Rh [Fm-3m], Ar on Rh's site at the 1/2⟨110⟩ 60° dislocation, Burgers vector 1/2⟨110⟩, line along ⟨110⟩, glide plane (111), one defect per 8.0 Å of line
functional: PBEsol
shortest interatomic distance to Ar in the bulk crystal: 2.72 angstrom
Löwdin charge of Ar in the bulk: 0.33 e

Co [P63/mmc], substitutional Ar solute on the Co site at the core of a basal-slip ⟨a⟩ edge dislocation, Burgers vector b = 1/3⟨11-20⟩, dislocation line ∥ ⟨1-100⟩, glide plane (0001), defect spacing along the line 8.7 Å
functional: RPBE
distance between Ar and its closest neighboring atom at the core: 2.51 angstrom
Loewdin partial charge of the argon atom at the dislocation core: 0.22 e
Hirshfeld-projected atomic moment of argon at the dislocation core: 0.03 μB
separation between the most favourable binding site and the centre of the dislocation core: 3.2 angstrom
percentage excess in Voronoi volume at its preferred site in the pristine core: 6.3 %